Simulation summary

Task: estimate the rev-vdW-DF2//r2SCAN+rVV10 result for the reaction O-H* + BuCHCH2 → O-(BuCHCH2·H)* (BuCHCH2 = 1-hexene) on amorphous HfO2 with 6.7 OH/nm² (1.19 nm² cell) (remark: not checked against measurements; includes a surface proton's move; one patch of a glass that a learned potential made).
Answer: reaction energy (from the separated reactants to the adsorbed products, with the surface annealed) -0.61 eV

Task: estimate the r²SCAN result for shear displacement of 1/3[11-20] across the (0001) slip plane in Au1 Sn1 (P6_3/mmc) (between atomic planes 1.40 Å apart) (remark: not checked against measurements).
Answer: unstable stacking fault energy (relaxed only along the normal) 565 mJ/m², fraction of the slip at the energy's maximum (relaxed only along the normal) 0.5 and greatest restoring stress (relaxed only along the normal) 6.13 GPa

Task: estimate the PBEsol on r2SCAN+rVV10 geometries result for a shorted capacitor of tetragonal (P4mm) PbTiO3 (001) between RuO2-ended SrRuO3(001) electrodes (17 cation planes thick, ending in PbO, at -3% biaxial strain, cubic perovskite SrRuO3 strained to fit the film, abrupt single-domain model) (remark: the same calculation in r2SCAN+rVV10 missed its lab check; sensitive to spin; carriers spilled into the film in r2SCAN+rVV10, so barriers and fields reflect a pinned band edge, not the interface; includes any change in the interface's bonding).
Answer: change in the electron barrier on polarization switching (pointing away from the electrode minus toward it) 1.71 eV

Task: estimate the PBE0-D3(BJ) result for gaseous InBr3(CO).
Answer: In-Br distance (centre to ligand) 2.452 Å, In-C distance (centre to ligand) 2.613 Å, intrinsic atomic orbital charge on the central In 0.74 e and Bader charge on the central In 1.46 e

Task: estimate the r²SCAN result for an O atom (bonded to 4 In; 3.39 Å from the defect) at an O vacancy (charge +2; the missing O was bonded to 2 In and 1 Ga; nearest metals In at 2.1 Å, Ga at 2.5 Å, In at 2.6 Å, In at 3.2 Å and In at 3.3 Å) in a-In-Ga-O (cation ratio In:Ga = 1:1) (remark: such values missed their lab check; a learned potential made the glass; includes a lasting rearrangement of the glass).
Answer: quadrupole coupling C_Q of ¹⁷O 2.28 MHz and field-gradient asymmetry η 0.37

Task: estimate the RPBE//rev-vdW-DF2 result for the elementary step Si2Cl6_ad → 2 SiCl3_ad on Si-terminated CoSi2(111) (remark: only an estimate, as no saddle converged).
Answer: energy of the transition state relative to the gas-phase reactant 2.45 eV

Q: What does r2SCAN+rVV10 give for a C atom (bonded to 3 F and C; one of 4 alike) of gaseous bis(hexafluoroacetylacetonato)palladium (Pd(hfac)2) (isolated molecule)?
A: The bond length C-F is 1.34 Å and the bond length C-C is 1.54 Å.

Task: estimate the r2SCAN + harmonic transition-state theory result for C migration by the interstitial mechanism in TaN (P-6m2) (at rest C takes a site of N and pushes that atom out, in the slowest direction, along [001]) (remark: not checked against measurements; a lower path may have been missed; most of the impurity would be trapped at vacancies, so a measured diffusivity would be lower).
Answer: log10 of the diffusivity in m²/s (100 °C) -49.6, log10 of the diffusivity in m²/s (400 °C) -30.7, log10 of the diffusivity in m²/s (800 °C) -22.0, activation energy of diffusion (Arrhenius slope at 400 °C) 3.14 eV and log10 of the diffusion prefactor D0 in m²/s (400 °C) -7.3

Task: estimate the rev-vdW-DF2 result for the O adatom on Rh(111) (the most weakly bound atom of an adsorbed layer of 10.6 O atoms/nm² (6 per cell), with the others left on the surface, most stable site).
Answer: largest displacement of a host atom (in the cell, from all its O atoms together) 0.24 Å and strain energy of the host lattice (in the cell, from all its O atoms together) 0.46 eV

Task: estimate the transition-state theory on rev-vdW-DF2//r2SCAN+rVV10 result for the reaction [C5H7O2]* + Ru(dmbd)(CO)3 → [C5H7O2]Ru(dmbd)(CO)2* + CO (Ru(dmbd)(CO)3 = tricarbonyl(2,3-dimethylbutadiene)ruthenium) at a full inhibitor layer of acetylacetone (enol) (bound by Hacac → C5H7O2* + ½ H2; 2.7 per nm²) on clean Cu(111) (1.48 nm² cell, gas at 10 Pa) (remark: not checked against measurements; with estimated vibrations).
Answer: Arrhenius activation energy of the reaction from the adsorbed state (250 °C) 2.03 eV, log10 of the rate constant of the reaction from the adsorbed state in s⁻¹ (250 °C) -8.5, log10 of the reverse rate constant in s⁻¹ (250 °C) 10.9 and log10 of the reaction probability per collision (250 °C) -23.7

Task: estimate the r2SCAN+rVV10 result for anatase TiO2 with 1 Mg for Ti and 1 O vacancy in 16 formula units (lowest arrangement found, stress-free, space group Pm) (remark: not checked against measurements).
Answer: effective coordination number of Mg 4.9, largest displacement of Mg from its ideal site 0.19 Å and largest displacement of O from its ideal site 0.64 Å

Q: What does r²SCAN give for Ca and Hf co-doped wurtzite AlN (8.33% and 8.33% of cation sites, respectively) ((0001) film at -1% biaxial strain, one quasi-random Al40Ca4Hf4N48 cell) (remark: not checked against measurements)?
A: The lattice constant a is 3.175 Å and the lattice constant c is 5.092 Å.

Task: estimate the CCSD(T)//ωB97X-D3(BJ) result for the electron-impact fragmentation of Si2H5 gas into the anion SiH2⁻ and the cation SiH3⁺ (remark: not checked against measurements).
Answer: thermochemical threshold energy at 0 K 9.41 eV

Task: estimate the HSE06-D3(BJ)//r2SCAN+rVV10 result for the reaction [C11H19O2]* + MoCl5 → Cl* + [C11H19O2]MoCl4 at a full inhibitor layer of 2,2,6,6-tetramethyl-3,5-heptanedione (enol) (bound by Hthd + NH2* → C11H19O2* + NH3; 1.7 per nm²) on a-Si3N4 slab terminated by NH2 (4.3 nm⁻²) and NH (4.3 nm⁻²) (1.16 nm² cell) (remark: not checked against measurements; a structure isn't fully relaxed; from a constrained structure, not a true saddle; its edge-sharing tetrahedra may be unusually reactive; its electronic state is in doubt; one patch of a glass that a learned potential made; the slab has a lower form).
Answer: activation barrier (from the adsorbed state) 5.20 eV

Task: estimate the scalar-relativistic r2SCAN result for an isolated pair of neutral K and Ba atoms (lowest electronic state found, spin-unrestricted) (remark: spin-contaminated, so the true ground state's may differ).
Answer: net number of unpaired spins (0.3 Å apart) 1, net number of unpaired spins (0.35 Å apart) 1, net number of unpaired spins (2.2 Å apart) 1, net number of unpaired spins (2.4 Å apart) 1, net number of unpaired spins (2.6 Å apart) 1 and net number of unpaired spins (2.8 Å apart) 1

Task: estimate the LC-ωPBE-D3(BJ)/SMD//B3LYP-D4 result for HO2⁻-induced Al–O scission in Al(OH)2(H2O)-OAl(OH)2(H2O) (a cluster mimicking Al2O3) in aqueous medium via a pathway that preserves the reagent's O–O bond (3 further explicit waters, etchant at 1 mol/L, a path on which the metal first binds the new group) (remark: this method missed its lab check; in ωB97M-V/SMD it lies below a neighboring minimum, so is no barrier from that side; includes the metal's uptake of water; the metal may hold too few waters; forms with a further bridge, which can be much lower, were left out).
Answer: Gibbs energy of the first transition state relative to the separated reactants (Al-O forms, 25 °C) -17.3 kJ/mol and Gibbs energy of the second transition state relative to the separated reactants (2 H transfers, 25 °C) -22.8 kJ/mol

Q: What does HSE06 on r2SCAN geometries give for an O atom (bonded to 1 In and 3 Zn; 2.72 Å from the defect) at an O vacancy holding one H (charge -1; as H on metal; the missing O was bonded to 4 In; nearest metals In at 1.9 Å, In at 2.2 Å, In at 2.3 Å, In at 2.7 Å and Zn at 2.9 Å) in a-In-Zn-O (cation ratio In:Zn = 1:2) (remark: such values missed their lab check; a learned potential made the glass; it may ionize in a larger cell; metals trap two of the electrons, and in HSE06 such forms are almost never as stable as charge +1)?
A: The quadrupole coupling C_Q of ¹⁷O is 4.39 MHz.

Task: estimate the HSE06//r2SCAN+rVV10 result for the reaction HCl(g) → HCl(surface, split or whole) on rearranged configuration of a-InGaZnO4 with surface OH after HCl adsorption at 6.9 molecules/nm² (1.16 nm² cell) (remark: not checked against measurements; a rebuilt layer, which a real surface needn't reach; one patch of a glass that a learned potential made).
Answer: mean reaction energy (from zero up to this coverage) -1.26 eV and mean reaction energy (from 5.2 per nm² up to this coverage) -1.29 eV

Task: estimate the PBEsol on r2SCAN geometries result for vacancy-mediated silicon self-diffusion in Si2 Ti1 (Fddd) (self-diffusion, axes a < b < c, rich limits set by the pure elements or spontaneous vacancies, ignoring other compounds) (remark: the same calculation in r2SCAN missed its lab check; diffusion in real samples may be far faster).
Answer: activation energy of diffusion with equilibrium vacancies (Ti-rich) 2.43 eV and activation energy of diffusion with equilibrium vacancies (Si-rich) 3.43 eV

Task: estimate the rev-vdW-DF2 result for the NH3* + Cl* → NH2* + HCl* step on the (110) surface of NiAl with mixed Al/Ni termination (remark: not checked against measurements).
Answer: reaction energy (each species adsorbed separately) 1.24 eV

Q: What does LAK + Landauer transport give for interstitial O at the (211) twin boundary in θ-CuAl2 (2.71 solute atoms per nm²) (remark: the same calculation in r2SCAN missed its lab check on pure metals' clean boundaries; may include another fault beside the boundary; may not be converged)?
A: The specific resistance added to the clean boundary's is 0.085 fΩ m², the specific resistance is 1.03 fΩ m², the mean electron reflection probability is 49.0 % and the Landauer conductance per area is 0.4749 ×10¹⁵ S/m².

Q: What does r²SCAN give for the 24 Zn atoms in amorphous multicomponent oxide with In, Ga and Zn cations in a mole ratio of 1:3:2 (defect-free, quenched sample 2) (remark: not checked against measurements; a learned potential made the glass)?
A: The standard deviation over atoms of the initial-state Zn 1s shift is 0.30 eV, the lowest initial-state Zn 1s binding-energy shift (relative to their mean) is -0.52 eV and the highest initial-state Zn 1s binding-energy shift (relative to their mean) is 0.54 eV.

Q: What does HSE06 on r2SCAN geometries give for a Ga atom (bonded to 4 O; 3.78 Å from the defect) (the lower in coupling of 2 such) at an O vacancy (charge 0; the missing O was bonded to 3 Ga; nearest metals Ga at 1.4 Å, Ga at 1.6 Å, Ga at 2.3 Å, Zn at 3.2 Å and Ga at 3.3 Å) in a-Ga-Zn-O (cation ratio Ga:Zn = 2:1) (remark: such values missed their lab check; a learned potential made the glass)?
A: The quadrupole coupling C_Q of ⁷¹Ga is 19.9 MHz.

Task: estimate the PBEsol on r2SCAN+rVV10 geometries result for perovskite SrTiO3 with 1 Ba for Sr in 4 formula units ((001) film at -1% biaxial strain, space group P4mm, pseudocubic axes a ≤ b) (remark: not checked against measurements; for one orientation of the dopants).
Answer: mean Born effective charge of Ti along a 7.21 e, mean Born effective charge of Ti along b 7.21 e, mean Born effective charge of Ti along c 6.28 e, mean Born effective charge of O along a -3.27 e, mean Born effective charge of O along b -3.27 e and mean Born effective charge of O along c -2.98 e